KSnH in No. 40; r2SCAN; mh* (harmonic average over directions) 0.486 m_0